Calculated properties

According to r2SCAN, an O atom (bonded to 1 In, 2 Ga and 1 Zn; 2.61 Å from the defect) at an O vacancy holding two H (charge 0; as two H on metals; the missing O was bonded to 3 In and 1 Zn; nearest metals Zn at 1.9 Å, In at 2.2 Å, In at 2.2 Å, In at 2.3 Å and Zn at 3.0 Å) in amorphous form of InGaZnO4 (remark: not checked against measurements; a learned potential made the glass; with the core hole its sign may differ) has an initial-state oxygen 1s core-electron binding energy minus its mean value in the film without defects of 0.74 eV and an initial-state O 1s core-level binding energy shift relative to the same atom in the defect-free structure of 0.29 eV.
According to r2SCAN, an O atom (bonded to 3 Ga; 3.12 Å from the defect) at an O vacancy holding one H (charge +1; as H on metal; the missing O was bonded to 3 Ga; nearest metals Ga at 1.8 Å, Ga at 2.0 Å, Ga at 2.3 Å, Ga at 3.3 Å and Zn at 3.4 Å) in a-GaZnO (Ga:Zn = 2:1) (remark: not checked against measurements; a learned potential made the glass; without the cell's charged background, about 0.2 eV higher per unit of positive charge; with the core hole its sign may differ) has an initial-state oxygen 1s core-electron binding energy minus its mean value in the film without defects of 0.57 eV and an initial-state O 1s core-level binding energy shift relative to the same atom in the defect-free structure of 0.01 eV.
At the r2SCAN level, an O atom (bonded to 2 In and 1 Zn; 3.69 Å from the defect) at an O vacancy holding one H (charge -1; as H on metal; the missing O was bonded to 1 Ga and 2 Zn; nearest metals Zn at 1.6 Å, Zn at 1.9 Å, Ga at 2.0 Å, Zn at 2.9 Å and Ga at 3.3 Å) in amorphous In-Ga-Zn oxide (In:Ga:Zn = 1:1:2) (remark: not checked against measurements; a learned potential made the glass; it may ionize in a larger cell; metals trap two of the electrons, and in HSE06 such forms are almost never as stable as charge +1; without the cell's charged background, about 0.2 eV higher per unit of positive charge; with the core hole its sign may differ) shows an initial-state oxygen 1s core-electron binding energy minus its mean value in the film without defects of -0.74 eV and an initial-state O 1s core-level binding energy shift relative to the same atom in the defect-free structure of -0.27 eV.
At the r2SCAN level, an O atom (bonded to 2 In and 1 Ga; 3.18 Å from the defect) at an O vacancy (charge 0; the missing O was bonded to 3 In; nearest metals In at 1.4 Å, In at 2.1 Å, In at 2.2 Å, In at 3.2 Å and In at 3.6 Å) in amorphous multicomponent oxide with In, Ga and Zn cations in a mole ratio of 10:1:1 (remark: not checked against measurements; a learned potential made the glass; with the core hole its sign may differ) shows an initial-state oxygen 1s core-electron binding energy minus its mean value in the film without defects of -0.09 eV and an initial-state O 1s core-level binding energy shift relative to the same atom in the defect-free structure of -0.24 eV.
At the r2SCAN level, an O atom (neighbours Zn at 1.92 Å (which has 4 O), Zn at 1.97 Å (4 O), Zn at 2.06 Å (5 O), In at 2.14 Å (5 O)) in amorphous multicomponent oxide with In, Ga and Zn cations in a mole ratio of 3:1:2 (defect-free, quenched sample 3) (remark: not checked against measurements; a learned potential made the glass) shows an initial-state oxygen 1s core-electron binding energy minus its mean value in the film without defects of -0.37 eV.
According to r2SCAN, an O atom (bonded to 3 In; 2.68 Å from the defect) at an O vacancy (charge +2; the missing O was bonded to 3 In; nearest metals In at 2.2 Å, In at 2.3 Å, In at 2.3 Å, In at 3.6 Å and In at 3.6 Å) in amorphous In-Ga oxide (In:Ga = 3:1) (remark: not checked against measurements; a learned potential made the glass; without the cell's charged background, about 0.2 eV higher per unit of positive charge; with the core hole its sign may differ) has an initial-state oxygen 1s core-electron binding energy minus its mean value in the film without defects of 0.43 eV and an initial-state O 1s core-level binding energy shift relative to the same atom in the defect-free structure of 0.60 eV.
According to r2SCAN, an O atom (bonded to 3 In and 1 Zn; 2.65 Å from the defect) at interstitial H (charge +1; as a hydroxyl; nearest metals Zn at 2.3 Å, In at 2.6 Å, In at 2.7 Å, In at 2.9 Å and In at 2.9 Å) in amorphous multicomponent oxide with In, Ga and Zn cations in a mole ratio of 2:1:1 (remark: not checked against measurements; a learned potential made the glass; without the cell's charged background, about 0.2 eV higher per unit of positive charge; with the core hole its sign may differ) has an initial-state oxygen 1s core-electron binding energy minus its mean value in the film without defects of 0.28 eV and an initial-state O 1s core-level binding energy shift relative to the same atom in the defect-free structure of 0.06 eV.
According to r2SCAN, an O atom (bonded to 2 Ga and 1 Zn; 3.62 Å from the defect) at interstitial H (charge -1; as a hydroxyl; nearest metals Zn at 2.4 Å, Ga at 2.4 Å, Ga at 2.9 Å, Ga at 3.1 Å and Ga at 3.6 Å) in a-GaZnO (Ga:Zn = 5:1) (remark: not checked against measurements; a learned potential made the glass; metals trap two of the electrons, and in HSE06 such forms are almost never as stable as charge +1; includes a lasting rearrangement of the glass; without the cell's charged background, about 0.2 eV higher per unit of positive charge; with the core hole its sign may differ) has an initial-state oxygen 1s core-electron binding energy minus its mean value in the film without defects of -0.09 eV and an initial-state O 1s core-level binding energy shift relative to the same atom in the defect-free structure of -0.16 eV.
At the r2SCAN level, an O atom (bonded to 4 Zn; 3.21 Å from the defect) at interstitial H (charge -1; as a hydroxyl; nearest metals Zn at 2.5 Å, Zn at 2.7 Å, Zn at 2.8 Å, Ga at 2.9 Å and Ga at 3.0 Å) in a-GaZnO (Ga:Zn = 1:2) (remark: not checked against measurements; a learned potential made the glass; it may ionize in a larger cell; metals trap two of the electrons, and in HSE06 such forms are almost never as stable as charge +1; without the cell's charged background, about 0.2 eV higher per unit of positive charge; with the core hole its sign may differ) shows an initial-state oxygen 1s core-electron binding energy minus its mean value in the film without defects of 0.14 eV and an initial-state O 1s core-level binding energy shift relative to the same atom in the defect-free structure of 0.15 eV.
According to r2SCAN, an O atom (bonded to 1 In and 3 Zn; 3.55 Å from the defect) at interstitial H (charge +1; as a hydroxyl; nearest metals Zn at 2.4 Å, Zn at 2.4 Å, Zn at 2.5 Å, Zn at 2.7 Å and Zn at 2.8 Å) in amorphous In-Ga-Zn oxide (In:Ga:Zn = 1:1:4) (remark: not checked against measurements; a learned potential made the glass; without the cell's charged background, about 0.2 eV higher per unit of positive charge; with the core hole its sign may differ) has an initial-state oxygen 1s core-electron binding energy minus its mean value in the film without defects of 0.42 eV and an initial-state O 1s core-level binding energy shift relative to the same atom in the defect-free structure of 0.15 eV.
At the r2SCAN level, an O atom (bonded to 1 In and 2 Ga; 3.11 Å from the defect) at interstitial H (charge +1; as a hydroxyl; nearest metals Ga at 2.4 Å, Ga at 2.4 Å, Ga at 2.7 Å, Ga at 2.8 Å and Ga at 3.0 Å) in a-InGaO (In:Ga = 1:2) (remark: not checked against measurements; a learned potential made the glass; includes a lasting rearrangement of the glass; without the cell's charged background, about 0.2 eV higher per unit of positive charge; with the core hole its sign may differ) shows an initial-state oxygen 1s core-electron binding energy minus its mean value in the film without defects of -0.06 eV and an initial-state O 1s core-level binding energy shift relative to the same atom in the defect-free structure of 0.15 eV.
At the r2SCAN level, an O atom (bonded to 2 In and 1 Ga; 3.96 Å from the defect) at an O vacancy (charge 0; the missing O was bonded to 1 In and 2 Ga; nearest metals Ga at 1.3 Å, Ga at 1.6 Å, In at 2.2 Å, In at 3.4 Å and Ga at 3.4 Å) in amorphous In-Ga-Zn oxide (In:Ga:Zn = 1:4:1) (remark: not checked against measurements; a learned potential made the glass; with the core hole its sign may differ) shows an initial-state oxygen 1s core-electron binding energy minus its mean value in the film without defects of -0.94 eV and an initial-state O 1s core-level binding energy shift relative to the same atom in the defect-free structure of -0.01 eV.
At the r2SCAN level, an O atom (bonded to 1 In, 1 Ga and 1 Zn; to 1 In, 1 Ga and 2 Zn without the defect; 3.39 Å from the defect) at interstitial H (charge +1; as a hydroxyl; nearest metals Zn at 2.4 Å, In at 2.6 Å, In at 2.6 Å, Ga at 2.9 Å and Ga at 3.0 Å) in amorphous multicomponent oxide with In, Ga and Zn cations in a mole ratio of 1:2:1 (remark: not checked against measurements; a learned potential made the glass; without the cell's charged background, about 0.2 eV higher per unit of positive charge; with the core hole its sign may differ) shows an initial-state oxygen 1s core-electron binding energy minus its mean value in the film without defects of -0.39 eV and an initial-state O 1s core-level binding energy shift relative to the same atom in the defect-free structure of -0.40 eV.
At the r2SCAN level, an O atom (bonded to 3 Ga; 3.20 Å from the defect) at an O vacancy (charge 0; the missing O was bonded to 2 Ga; nearest metals Ga at 1.3 Å, Ga at 1.6 Å, Ga at 3.0 Å, Ga at 3.5 Å and Ga at 3.7 Å) in amorphous form of Ga2O3 (remark: not checked against measurements; a learned potential made the glass; includes a lasting rearrangement of the glass; with the core hole its sign may differ) shows an initial-state oxygen 1s core-electron binding energy minus its mean value in the film without defects of -0.23 eV and an initial-state O 1s core-level binding energy shift relative to the same atom in the defect-free structure of -0.10 eV.
At the r2SCAN level, an O atom (neighbours In at 2.06 Å (which has 5 O), In at 2.11 Å (5 O), In at 2.12 Å (5 O); 2.57 Å from the defect) at an O vacancy holding one H (charge +1; as H on metal; the missing O was bonded to 2 In and 2 Ga; nearest metals Ga at 1.8 Å, Ga at 2.0 Å, In at 2.3 Å, In at 2.4 Å and Ga at 3.4 Å) in amorphous multicomponent oxide with In, Ga and Zn cations in a mole ratio of 4:1:1 (remark: not checked against measurements; a learned potential made the glass; without the cell's charged background, about 0.2 eV higher per unit of positive charge; with the core hole its sign may differ) shows an initial-state oxygen 1s core-electron binding energy minus its mean value in the film without defects of 0.25 eV and an initial-state O 1s core-level binding energy shift relative to the same atom in the defect-free structure of 0.48 eV.
At the r2SCAN level, an O atom (bonded to 1 In and 2 Ga; 2.92 Å from the defect) at interstitial H (charge +1; as a hydroxyl; nearest metals Zn at 2.5 Å, In at 2.6 Å, Ga at 2.6 Å, In at 3.3 Å and Ga at 3.4 Å) in amorphous multicomponent oxide with In, Ga and Zn cations in a mole ratio of 4:2:3 (remark: not checked against measurements; a learned potential made the glass; includes a lasting rearrangement of the glass; without the cell's charged background, about 0.2 eV higher per unit of positive charge; with the core hole its sign may differ) shows an initial-state oxygen 1s core-electron binding energy minus its mean value in the film without defects of 0.26 eV and an initial-state O 1s core-level binding energy shift relative to the same atom in the defect-free structure of 0.27 eV.
According to r2SCAN, an O atom (bonded to 3 Ga; 2.68 Å from the defect) at interstitial H (charge -1; as H on metal; nearest metals Ga at 1.5 Å, Ga at 2.8 Å, Ga at 3.1 Å, Ga at 3.3 Å and In at 3.4 Å) in a-InGaO (In:Ga = 1:5) (remark: not checked against measurements; a learned potential made the glass; usually not the lowest form at this charge; without the cell's charged background, about 0.2 eV higher per unit of positive charge; with the core hole its sign may differ) has an initial-state oxygen 1s core-electron binding energy minus its mean value in the film without defects of -0.27 eV and an initial-state O 1s core-level binding energy shift relative to the same atom in the defect-free structure of -0.01 eV.
According to r2SCAN, an O atom (bonded to 1 In and 3 Zn; 3.57 Å from the defect) at an O vacancy holding one H (charge +1; as H on metal; the missing O was bonded to 1 In and 3 Zn; nearest metals Zn at 1.9 Å, Zn at 2.0 Å, Zn at 2.2 Å, In at 2.4 Å and Zn at 3.0 Å) in a-InZnO (In:Zn = 1:1) (remark: not checked against measurements; a learned potential made the glass; without the cell's charged background, about 0.2 eV higher per unit of positive charge; with the core hole its sign may differ) has an initial-state oxygen 1s core-electron binding energy minus its mean value in the film without defects of -0.45 eV and an initial-state O 1s core-level binding energy shift relative to the same atom in the defect-free structure of 0.19 eV.
According to r2SCAN, an O atom (neighbours Ga at 1.91 Å (which has 3 O), Zn at 1.96 Å (4 O), Zn at 2.02 Å (4 O), Zn at 2.05 Å (4 O); 2.48 Å from the defect) at an O vacancy (charge 0; the missing O was bonded to 1 In, 1 Ga and 2 Zn; nearest metals Ga at 1.5 Å, In at 2.0 Å, Zn at 2.1 Å, Zn at 2.8 Å and Zn at 2.9 Å) in amorphous multicomponent oxide with In, Ga and Zn cations in a mole ratio of 5:1:6 (remark: not checked against measurements; a learned potential made the glass; with the core hole its sign may differ) has an initial-state oxygen 1s core-electron binding energy minus its mean value in the film without defects of 0.52 eV and an initial-state O 1s core-level binding energy shift relative to the same atom in the defect-free structure of 0.73 eV.
According to r2SCAN, an O atom (bonded to 4 In; 3.60 Å from the defect) at interstitial H (charge +1; as a hydroxyl; nearest metals In at 2.5 Å, In at 2.5 Å, In at 2.7 Å, In at 2.8 Å and In at 2.9 Å) in amorphous In2O3 (remark: not checked against measurements; a learned potential made the glass; without the cell's charged background, about 0.2 eV higher per unit of positive charge; with the core hole its sign may differ) has an initial-state oxygen 1s core-electron binding energy minus its mean value in the film without defects of -0.02 eV and an initial-state O 1s core-level binding energy shift relative to the same atom in the defect-free structure of 0.13 eV.
At the r2SCAN level, an O atom (bonded to 1 In and 2 Ga; 3.11 Å from the defect) at interstitial H (charge +1; as a hydroxyl; nearest metals Ga at 2.6 Å, In at 2.6 Å, Ga at 2.7 Å, In at 2.8 Å and In at 3.0 Å) in amorphous multicomponent oxide with In, Ga and Zn cations in a mole ratio of 2:3:1 (remark: not checked against measurements; a learned potential made the glass; without the cell's charged background, about 0.2 eV higher per unit of positive charge; with the core hole its sign may differ) shows an initial-state oxygen 1s core-electron binding energy minus its mean value in the film without defects of -0.04 eV and an initial-state O 1s core-level binding energy shift relative to the same atom in the defect-free structure of -0.11 eV.
According to r2SCAN, an O atom (bonded to 1 In and 2 Ga; 3.92 Å from the defect) at interstitial H (charge +1; as a hydroxyl; nearest metals Zn at 2.2 Å, Zn at 2.4 Å, Ga at 2.4 Å, Zn at 2.5 Å and Zn at 2.5 Å) in amorphous multicomponent oxide with In, Ga and Zn cations in a mole ratio of 1:3:2 (remark: not checked against measurements; a learned potential made the glass; without the cell's charged background, about 0.2 eV higher per unit of positive charge; with the core hole its sign may differ) has an initial-state oxygen 1s core-electron binding energy minus its mean value in the film without defects of -0.01 eV and an initial-state O 1s core-level binding energy shift relative to the same atom in the defect-free structure of -0.03 eV.
At the r2SCAN level, an O atom (bonded to 3 In and 1 Zn; 3.84 Å from the defect) at interstitial H (charge -1; as H on metal; nearest metals In at 1.9 Å, In at 1.9 Å, In at 3.0 Å, In at 3.1 Å and In at 3.4 Å) in amorphous In-Zn oxide (In:Zn = 2:1) (remark: not checked against measurements; a learned potential made the glass; the structure isn't a minimum in HSE06; usually not the lowest form at this charge; without the cell's charged background, about 0.2 eV higher per unit of positive charge; with the core hole its sign may differ) shows an initial-state oxygen 1s core-electron binding energy minus its mean value in the film without defects of -0.12 eV and an initial-state O 1s core-level binding energy shift relative to the same atom in the defect-free structure of -0.14 eV.
At the r2SCAN level, an O atom (of a hydroxyl; neighbours Zn at 2.04 Å (which has 4 O), In at 2.20 Å (6 O), Zn at 2.25 Å (4 O); H at 0.965 Å; 0.97 Å from the defect) at interstitial H (charge +1; as a hydroxyl; nearest metals Zn at 2.6 Å, In at 2.7 Å, Zn at 2.8 Å, In at 2.9 Å and In at 3.2 Å) in a-InZnO (In:Zn = 5:1) (remark: not checked against measurements; a learned potential made the glass; without the cell's charged background, about 0.2 eV higher per unit of positive charge; with the core hole its sign may differ) shows an initial-state oxygen 1s core-electron binding energy minus its mean value in the film without defects of 1.35 eV and an initial-state O 1s core-level binding energy shift relative to the same atom in the defect-free structure of 1.79 eV.
According to r2SCAN, an O atom (bonded to 3 In and 2 Zn; to 3 In and 1 Zn without the defect; 3.13 Å from the defect) at an O vacancy (charge +2; the missing O was bonded to 2 In and 2 Zn; nearest metals In at 2.1 Å, Zn at 2.6 Å, Zn at 2.6 Å, In at 2.7 Å and Zn at 3.2 Å) in a-InZnO (In:Zn = 1:3) (remark: not checked against measurements; a learned potential made the glass; includes a lasting rearrangement of the glass; without the cell's charged background, about 0.2 eV higher per unit of positive charge; with the core hole its sign may differ) has an initial-state oxygen 1s core-electron binding energy minus its mean value in the film without defects of 0.86 eV and an initial-state O 1s core-level binding energy shift relative to the same atom in the defect-free structure of 0.15 eV.
At the r2SCAN level, an O atom (bonded to 2 Ga and 1 Zn; 3.20 Å from the defect) at an O vacancy (charge +2; the missing O was bonded to 2 Ga and 1 Zn; nearest metals Ga at 1.9 Å, Ga at 2.0 Å, Zn at 2.2 Å, Zn at 3.1 Å and Ga at 3.2 Å) in amorphous Ga-Zn oxide (Ga:Zn = 1:1) (remark: not checked against measurements; a learned potential made the glass; without the cell's charged background, about 0.2 eV higher per unit of positive charge; with the core hole its sign may differ) shows an initial-state oxygen 1s core-electron binding energy minus its mean value in the film without defects of -0.30 eV and an initial-state O 1s core-level binding energy shift relative to the same atom in the defect-free structure of 0.08 eV.
At the r2SCAN level, an O atom (bonded to 4 In; to 3 In without the defect; 3.73 Å from the defect) at an O vacancy holding one H (charge -1; as H on metal; the missing O was bonded to 3 In and 1 Zn; nearest metals In at 1.9 Å, Zn at 2.3 Å, In at 2.3 Å, In at 2.5 Å and In at 3.7 Å) in amorphous multicomponent oxide with In, Ga and Zn cations in a mole ratio of 5:1:3 (remark: not checked against measurements; a learned potential made the glass; it may ionize in a larger cell; metals trap two of the electrons, and in HSE06 such forms are almost never as stable as charge +1; without the cell's charged background, about 0.2 eV higher per unit of positive charge; with the core hole its sign may differ) shows an initial-state oxygen 1s core-electron binding energy minus its mean value in the film without defects of -0.39 eV and an initial-state O 1s core-level binding energy shift relative to the same atom in the defect-free structure of 0.46 eV.
At the r2SCAN level, an O atom (bonded to 2 Ga and 1 Zn; 2.53 Å from the defect) at an O vacancy holding two H (charge +2; as one H on metal and a hydroxyl; the missing O was bonded to 2 Ga and 1 Zn; nearest metals Ga at 1.4 Å, Zn at 1.9 Å, Ga at 2.3 Å, Zn at 3.6 Å and Zn at 3.6 Å) in amorphous Ga-Zn oxide (Ga:Zn = 1:5) (remark: not checked against measurements; a learned potential made the glass; includes a lasting rearrangement of the glass; without the cell's charged background, about 0.2 eV higher per unit of positive charge; with the core hole its sign may differ) shows an initial-state oxygen 1s core-electron binding energy minus its mean value in the film without defects of 0.41 eV and an initial-state O 1s core-level binding energy shift relative to the same atom in the defect-free structure of 0.23 eV.
At the r2SCAN level, an O atom (bonded to 2 In and 1 Zn; 3.16 Å from the defect) at interstitial H (charge +1; as a hydroxyl; nearest metals In at 2.4 Å, In at 2.5 Å, In at 2.6 Å, Ga at 3.1 Å and In at 3.1 Å) in amorphous multicomponent oxide with In, Ga and Zn cations in a mole ratio of 3:1:1 (remark: not checked against measurements; a learned potential made the glass; without the cell's charged background, about 0.2 eV higher per unit of positive charge; with the core hole its sign may differ) shows an initial-state oxygen 1s core-electron binding energy minus its mean value in the film without defects of 0.08 eV and an initial-state O 1s core-level binding energy shift relative to the same atom in the defect-free structure of 0.04 eV.
At the r2SCAN level, an O atom (neighbours Ga at 1.81 Å (which has 4 O), Zn at 1.98 Å (5 O), In at 2.09 Å (5 O); 2.96 Å from the defect) at an O vacancy (charge +2; the missing O was bonded to 3 In and 1 Ga; nearest metals Ga at 2.1 Å, In at 2.3 Å, In at 2.4 Å, In at 2.8 Å and Zn at 2.9 Å) in amorphous multicomponent oxide with In, Ga and Zn cations in a mole ratio of 3:2:1 (remark: not checked against measurements; a learned potential made the glass; includes a lasting rearrangement of the glass; without the cell's charged background, about 0.2 eV higher per unit of positive charge; with the core hole its sign may differ) shows an initial-state oxygen 1s core-electron binding energy minus its mean value in the film without defects of -0.62 eV and an initial-state O 1s core-level binding energy shift relative to the same atom in the defect-free structure of -0.78 eV.
According to r2SCAN, an O atom (bonded to 1 In, 1 Ga and 1 Zn; 2.49 Å from the defect) at interstitial H (charge -1; as a hydroxyl; nearest metals Zn at 2.5 Å, Ga at 2.5 Å, In at 2.8 Å, Zn at 2.8 Å and In at 3.0 Å) in amorphous In-Ga-Zn oxide (In:Ga:Zn = 2:2:1) (remark: not checked against measurements; a learned potential made the glass; metals trap two of the electrons, and in HSE06 such forms are almost never as stable as charge +1; without the cell's charged background, about 0.2 eV higher per unit of positive charge; with the core hole its sign may differ) has an initial-state oxygen 1s core-electron binding energy minus its mean value in the film without defects of -0.12 eV and an initial-state O 1s core-level binding energy shift relative to the same atom in the defect-free structure of -0.05 eV.